## GaAlN2 [Pna21], (100) surface
HSE06, as a correction to r2SCAN results
ionisation energy (IE) of the most stable crystal face calculated with HSE06: 6.61 eV
E_vac − EC (HSE06): 2.21 eV

## wurtz-kesterite Cu2ZnSiS4 (010) surface
HSE06, as a correction to r2SCAN+rVV10 results
ionisation energy (IE) of the most stable crystal face calculated with HSE06: 6.08 eV
E_vac − EC (HSE06): 2.98 eV

## monoclinic BaBi2O4 (100) surface [C2/m]
HSE06, as a correction to r2SCAN+rVV10 results
ionisation energy (IE) of the most stable crystal face calculated with HSE06: 5.27 eV
E_vac − EC (HSE06): 1.56 eV

## rhombohedral Cu3TaTeSe3 (10-11) surface [R3m]
HSE06, as a correction to r2SCAN+rVV10 results
ionisation energy (IE) of the most stable crystal face calculated with HSE06: 4.86 eV
E_vac − EC (HSE06): 2.76 eV

## monoclinic TlBiO2 (010) surface [C2/c]
HSE06, as a correction to r2SCAN+rVV10 results
ionisation energy (IE) of the most stable crystal face calculated with HSE06: 4.90 eV
E_vac − EC (HSE06): 2.91 eV

## hexagonal InGaO3 (10-10) surface [P6_3/mmc]
HSE06, as a correction to r2SCAN+rVV10 results
ionisation energy (IE) of the most stable crystal face calculated with HSE06: 7.32 eV
E_vac − EC (HSE06): 3.86 eV

## Al4CO4 [Cmc21], (010) surface
HSE06, as a correction to r2SCAN+rVV10 results
ionisation energy (IE) of the most stable crystal face calculated with HSE06: 8.04 eV
E_vac − EC (HSE06): 2.85 eV

## orthorhombic LiGe2N3 (110) surface [Cmc2_1]
HSE06, as a correction to r2SCAN+rVV10 results
remark: about 0.4 eV more on a face of like energy
ionisation energy (IE) of the most stable crystal face calculated with HSE06: 6.50 eV
E_vac − EC (HSE06): 2.09 eV

## orthorhombic SbOF (010) surface [Pbca]
HSE06, as a correction to r2SCAN+rVV10 results
ionisation energy (IE) of the most stable crystal face calculated with HSE06: 6.75 eV
E_vac − EC (HSE06): 2.34 eV

## triclinic Te2O3F2 (001) surface [P-1]
HSE06, as a correction to r2SCAN+rVV10 results
ionisation energy (IE) of the most stable crystal face calculated with HSE06: 8.01 eV
E_vac − EC (HSE06): 3.23 eV

## tetragonal Na2SrSnSe4 (100) surface [I-42m]
HSE06, as a correction to r2SCAN+rVV10 results
ionisation energy (IE) of the most stable crystal face calculated with HSE06: 6.67 eV
E_vac − EC (HSE06): 3.76 eV

## tetragonal MgZrN2 (001) surface [I4_1/amd]
HSE06, as a correction to r2SCAN+rVV10 results
ionisation energy (IE) of the most stable crystal face calculated with HSE06: 4.77 eV
E_vac − EC (HSE06): 3.19 eV

## tetragonal Cu2BeGeSe4 (102) surface [I-42m]
HSE06, as a correction to r2SCAN+rVV10 results
ionisation energy (IE) of the most stable crystal face calculated with HSE06: 5.49 eV
E_vac − EC (HSE06): 4.61 eV

## Tl2Mg(CO3)2 [R-3m], (0001) surface
HSE06, as a correction to r2SCAN+rVV10 results
remark: the crystal distorts in a learned potential
ionisation energy (IE) of the most stable crystal face calculated with HSE06: 5.83 eV
E_vac − EC (HSE06): 1.12 eV

## tetragonal BaTe2 (112) surface [I4/mcm]
HSE06, as a correction to r2SCAN+rVV10 results
ionisation energy (IE) of the most stable crystal face calculated with HSE06: 4.15 eV
E_vac − EC (HSE06): 3.03 eV

## tetragonal Cd3ZnTe4 (110) surface [I-42m]
HSE06, as a correction to r2SCAN+rVV10 results
ionisation energy (IE) of the most stable crystal face calculated with HSE06: 5.69 eV
E_vac − EC (HSE06): 3.86 eV

## Cu2HgIn2S5 [Cm], (010) surface
HSE06, as a correction to r2SCAN+rVV10 results
ionisation energy (IE) of the most stable crystal face calculated with HSE06: 5.54 eV
E_vac − EC (HSE06): 4.65 eV

## Bi2HgSe4 [C2/m], (001) surface
HSE06, as a correction to r2SCAN+rVV10 results
ionisation energy (IE) of the most stable crystal face calculated with HSE06: 5.37 eV
E_vac − EC (HSE06): 4.14 eV

## gugiaite (Ca2BeSi2O7), (101)-oriented surface
HSE06, as a correction to r2SCAN+rVV10 results
remark: about 1.5 eV more on a face of like energy
ionisation energy (IE) of the most stable crystal face calculated with HSE06: 7.69 eV
E_vac − EC (HSE06): 0.76 eV

## tetragonal Mg2TeSe (110) surface [I-42d]
HSE06, as a correction to r2SCAN+rVV10 results
ionisation energy (IE) of the most stable crystal face calculated with HSE06: 6.48 eV
E_vac − EC (HSE06): 3.02 eV

## monoclinic In(TeO3)F (100) surface [P2_1/c]
HSE06, as a correction to r2SCAN+rVV10 results
ionisation energy (IE) of the most stable crystal face calculated with HSE06: 7.77 eV
E_vac − EC (HSE06): 3.34 eV

## sulvanite-type Cu3TaS4 (100) surface
HSE06, as a correction to r2SCAN results
ionisation energy (IE) of the most stable crystal face calculated with HSE06: 5.28 eV
E_vac − EC (HSE06): 2.30 eV

## cubic Rb2MgZnF6 (100) surface [Fm-3m]
HSE06, as a correction to r2SCAN results
remark: from the mean of two faces 2.0 eV apart
ionisation energy (IE) of the most stable crystal face calculated with HSE06: 8.48 eV
E_vac − EC (HSE06): 0.24 eV

## rhombohedral Cd4TeS3 (11-20) surface [R3m]
HSE06, as a correction to r2SCAN+rVV10 results
ionisation energy (IE) of the most stable crystal face calculated with HSE06: 5.24 eV
E_vac − EC (HSE06): 4.53 eV

## monoclinic MgTeO4 (011) surface [P2_1/c]
HSE06, as a correction to r2SCAN+rVV10 results
ionisation energy (IE) of the most stable crystal face calculated with HSE06: 9.18 eV
E_vac − EC (HSE06): 5.57 eV

## Zn3TeS2 [Cc], (010) surface
HSE06, as a correction to r2SCAN+rVV10 results
ionisation energy (IE) of the most stable crystal face calculated with HSE06: 6.13 eV
E_vac − EC (HSE06): 3.48 eV

## LaGaTe2 [P21/m], (011) surface
HSE06, as a correction to r2SCAN+rVV10 results
remark: about 1.2 eV more on a face of like energy
ionisation energy (IE) of the most stable crystal face calculated with HSE06: 4.59 eV
E_vac − EC (HSE06): 3.17 eV

## orthorhombic FeB2 (100) surface [Pnma]
HSE06, as a correction to r2SCAN+rVV10 results
remark: about 0.8 eV less on a face of like energy
ionisation energy (IE) of the most stable crystal face calculated with HSE06: 5.74 eV
E_vac − EC (HSE06): 4.57 eV